{"compound": "orthorhombic ordered Sr0.5Ca0.5AuAs", "space_group": "Imm2", "method": "SevenNet-l3i5 (machine-learned potential)", "remark": "doubtful: the cell and its end members may not have kept one structure", "energy of mixing from SrAuAs and CaAuAs in the P63/mmc structure [meV/atom]": 4.580}